According to scalar-relativistic LDA, a pair of neutral Mn and Ta atoms in vacuum (lowest-energy state found, with respect to the isolated atoms) (remark: not checked against measurements) has a two-body interaction energy at 0.3 Å separation of 10026.1 eV, a two-body interaction energy at 0.35 Å separation of 6656.8 eV, a two-body interaction energy at 0.4 Å separation of 4505.4 eV, a two-body interaction energy at 0.45 Å separation of 3124.6 eV, a two-body interaction energy at 0.5 Å separation of 2226.6 eV and a two-body interaction energy at 0.6 Å separation of 1195.7 eV.

At the DD-r2SCAN level, a V$_{\mathrm{O}}$ center in beta-Ga$_{2}$O$_{3}$ (4-fold Ga-coordinated O site, mean distance 2.01 Å, total magnetic moment 0 μB for q = +2 and 1 μB for q = +1, metastable configuration for q = +1) (remark: one charge is never the lowest (negative U); the host also self-traps holes; such barriers missed their lab check, and real ones can be far lower) shows a classical hole-capture energy barrier from the crossing of the configuration-coordinate curves, initial charge +1 of 2.17 eV.

According to PBEsol ΔSCF on HSE06 geometries, a Ge atom (bonded to 3 Si at 2.38 to 2.39 Å and 1 Ge at 2.45 Å; 2.5 Å into the Si0.5Ge0.5 from the interface) in a stack of SiO2 on relaxed Si0.5Ge0.5(001) (remark: atoms' shifts narrowly missed their lab check; one small model of the interface; the alloy is an ordered stand-in) has a Ge 2p core-level shift with respect to the mean binding energy in the Si$_{0.5}$Ge$_{0.5}$ interior of -0.16 eV, an initial-state component of the germanium 2p chemical shift from the mean peak position inside the Si$_{0.5}$Ge$_{0.5}$ of -0.19 eV and a final-state term of ΔE$_{B}$(Ge 2p) relative to the mean line in the Si$_{0.5}$Ge$_{0.5}$ interior of 0.03 eV.

At the r²SCAN level, an O atom (bonded to 3 In and 1 Zn; 2.72 Å from the defect) at an O vacancy holding two H (charge +2; as one H on metal and a hydroxyl; the missing O was bonded to 3 In and 1 Zn; nearest metals In at 2.0 Å, In at 2.3 Å, In at 2.4 Å, Zn at 2.4 Å and Zn at 3.0 Å) in a-InGaZnO$_{4}$ (remark: such values missed their lab check; a learned potential made the glass) shows a nuclear quadrupole coupling constant C_Q of ¹⁷O of 1.47 MHz and an asymmetry parameter η of the electric field gradient tensor of 0.68.

At the r2SCAN+rVV10 level, monoclinic (P21/c) HfO2 with Al on 18.8% of the cation sites and compensating vacancies on 4.69% of the O sites (stress-free, one quasi-random Hf26Al6O61 cell) (remark: not checked against measurements; the polar phase is strongly distorted) shows a total energy relative to the ferroelectric orthorhombic phase (Pca21) of -79.9 meV per formula unit.

At the transition-state theory on ωB97M(2)//PBE0-D3(BJ) level, the gas-phase reaction Lu(OtBu)3 → Lu(OH)(OtBu)2 + Me2C=CH2 (remark: not checked against measurements) shows a log10 of the high-pressure-limit rate constant in s⁻¹ at 200 °C of -17.5, a log10 of the high-pressure-limit rate constant in s⁻¹ at 300 °C of -12.2 and a log10 of the high-pressure-limit rate constant in s⁻¹ at 400 °C of -8.4.

According to rev-vdW-DF2, MoCp2Cl adsorbed on Mo(110) (remark: some starts fell apart, so it may be short-lived) has a nearest-neighbour distance from adsorbate Mo to surface Mo of 2.43 angstrom, a shortest adsorbate-to-substrate C–Mo bond distance of 2.19 angstrom, a shortest adsorbate-to-substrate Cl–Mo bond distance of 2.55 angstrom, a largest Mo-C bond length inside the adsorbate of 2.54 angstrom, a longest carbon-carbon bond length in the adsorbate of 1.51 angstrom and a Mo-Cl bond length of the adsorbed species of 2.93 angstrom.

According to DD-PBE0 on HSE06 geometries, a Nb$_{\mathrm{Si}}$ center in α-quartz SiO$_{2}$ (space group P3$_{2}$21, No. 154) (0 charge state, S = 1/2, symmetry close to C2) has a combined contribution of all niobium atoms to the net spin magnetisation of 0.78 electrons, a combined contribution of all oxygen atoms to the net spin magnetisation of 0.21 electrons and a combined contribution of all silicon atoms to the net spin magnetisation of 0.01 electrons.

At the a mean-field microkinetic model on optB88-vdW//rev-vdW-DF2 (worse than guessing on published processes) level, thermal ALD of Al3Ti on Al-terminated Al3Ti(110) from Ti(N(CH3)2)2Cl2, then AlH3(N(CH3)3) (doses: 10 Pa for 2 s then 100 Pa for 10 s, with 5 s purges) (remark: this model missed its lab check; growth from the precursor alone may be false; the model has no sink for the precursor's carbon, so any that stays limits growth; some by-products' volatility is assumed; saturation is unsure, as dense layers rebuild the surface; no growth of Al3Ti, with solid AlN favoured; that may be false, as this functional puts deposition too far uphill; the co-reactant alone keeps depositing its own metal; not yet steady; a gap in growth may be false, as a full layer can jam in the model) shows a net per-cycle Al growth at 200 °C of 0.00 atoms/nm², a net per-cycle Ti growth at 200 °C of 0.00 atoms/nm², a net per-cycle Al growth at 300 °C of 0.0073 atoms/nm² and a net per-cycle Ti growth at 300 °C of 0.00 atoms/nm².

According to HSE06-D3(BJ)//r2SCAN+rVV10, dimethylbis(methylcyclopentadienyl)hafnium adsorbed on a full inhibitor layer of acetylacetone (enol) (bound by Hacac + NH2* → C5H7O2* + NH3; 3.4 per nm²) on a-Si$_{3}$N$_{4}$ with 4.3 NH$_{2}$/nm² and 4.3 NH/nm² (slab cell with a surface area of 1.16 nm²) (remark: not checked against measurements; one patch of a glass that a learned potential made; the slab has a lower form) has an E$_{ads}$ of the molecule (negative = bound) of -0.79 eV.

At the PBEsol + dilute-defect thermodynamics level, CaAl$_{4}$ (space group I4/mmm, No. 139) (Ca-rich by 0.2 at.%) (remark: the same calculation in r2SCAN missed its lab check on diffusion in compounds) shows an in-plane (⟂ c) effective diffusion activation energy at 300 °C, Al vacancy mechanism, including formation and migration terms of 0.24 eV, an Arrhenius activation energy of D$_{⊥c}$ for the Ca antisite-vacancy pair at 300 °C, including defect formation and migration of 1.36 eV and a Q$_{eff}$ (E$_{f}$ + E$_{m}$) for diffusion via Al interstitials, ⊥ c, 300 °C of 2.55 eV.

According to HSE, the oxygen vacancy after NH addition in the near-interface region of an all-amorphous SiO$_{2}$-on-InGaZnO$_{4}$ stack (model #2) (in the amorphous SiO$_{2}$, 1.7 Å away from interface 1) (remark: one site in one model) has a M$_{tot}$ (spin) for charge state +1 of 1 μB and a highest Hirshfeld atomic spin density, on N, q = +1 of 0.74 μB.